DFT (r2SCAN) predicts that the (110) surface of ScHfCo2 (space group P4/mmm) (4.4 Å film) has a density of states within about 0.2 eV of the Fermi energy of 0.831 states/eV per atom, a spin polarisation of the electronic states near the Fermi level of -40.23 % and a largest local spin magnetic moment μ_spin of 1.114 Bohr magnetons.
r2SCAN+rVV10 predicts that AlRu4Ta3 (space group #166) has a density of states within about 0.2 eV of the Fermi energy of 0.756 states/eV per atom.
DFT (r2SCAN) predicts that americium oxychloride (space group #129) (remark: doubtful) has a density of states within about 0.2 eV of the Fermi energy of 0.565 states/eV per atom and a spin polarisation of the electronic states near the Fermi level of 100 %.
vdW-DF3-opt2 predicts that the (100) surface of In8Se (space group I4/mmm) (11.3 Å film) (remark: doubtful) has a density of states within about 0.2 eV of the Fermi energy of 0.466 states/eV per atom.
DFT-LDA gives the (1 0 1) face of SnScTe (space group #129) (11.1 Å thick layer) (remark: doubtful) a density of states within about 0.2 eV of the Fermi energy of 0.611 states/eV per atom.
DFT (PBEsol) predicts that a (110) surface slab of AlInPd2 (ca. 9 Å thick, outermost aluminum exchanged for gallium) (remark: doubtful) has a density of states within about 0.2 eV of the Fermi energy of 0.352 states/eV per atom.
hybrid DFT (HSE06) gives the (10-10) face of Ti3AsSe3 (space group #176) (8.5 Å thick layer) a density of states within about 0.2 eV of the Fermi energy of 0.201 states/eV per atom.
DFT (r2SCAN) gives the (1 1 0) face of FeTa (space group #221) (10.7 Å thick layer) a density of states within about 0.2 eV of the Fermi energy of 0.815 states/eV per atom, a spin polarisation of the electronic states near the Fermi level of 25.56 % and a largest local spin magnetic moment μ_spin of 1.528 Bohr magnetons.
MS0 predicts that the (0 0 1) face of A15 molybdenum (5.6 Å thick layer) has a density of states within about 0.2 eV of the Fermi energy of 1.371 states/eV per atom.
HSEsol gives the (0 0 1) face of Cu2AgAu2Pd2 (space group #12) (11.8 Å thick layer) a density of states within about 0.2 eV of the Fermi energy of 0.226 states/eV per atom.
vdW-DF-cx gives the (11-20) face of Zr3N (space group #167) (14.0 Å thick layer) a density of states within about 0.2 eV of the Fermi energy of 0.845 states/eV per atom.
hybrid DFT (HSE06) gives the (1 0 0) face of Ru2LaGeSi (space group #107) (6.3 Å thick layer) a density of states within about 0.2 eV of the Fermi energy of 0.495 states/eV per atom.